Computed values

Crystal & Case & Functional & Remark & Electronic reaction energy [eV] & Reaction free energy with each gas at 1 bar (200 °C) [eV] & Reaction free energy with each gas at 1 bar (300 °C) [eV] & Reaction free energy with each gas at 1 bar (400 °C) [eV] \\
\hline
the reaction Co(acac)2(g) + SiHCl3(g) + 2 H2(g) → CoSi(s) + 2 CH3CCH(g) + C2H4(g) + 2 CO(g) + 3 HCl(g) + 2 H2O(g) & acac: acetylacetonate & r2SCAN+rVV10//rev-vdW-DF2 & this method missed its lab check, putting depositions too far uphill & 8.34 & 3.32 & 2.34 & 1.38 \\